Simulation summary

Calculations on a Zn atom (neighbours O at 1.92, 1.95 and 2.34 Å; H at 1.64 Å; nearest metal Zn at 2.64 Å; 1.64 Å from the defect) at interstitial H (charge -1; as H on metal; nearest metals Zn at 1.6 Å, Zn at 1.8 Å, Zn at 3.3 Å, Ga at 3.4 Å and Ga at 3.7 Å) in a-InGaZnO4 at a low density of 5.24 g/cm³ with HSE06 ΔSCF on r²SCAN geometries (remark: not checked against measurements; a learned potential made the glass; usually not the lowest form at this charge; without the cell's charged background, about 0.2 eV higher per unit of positive charge) yield a XPS chemical shift ΔEb of the Zn 2p level relative to its mean in the defect-free film of 0.30 eV.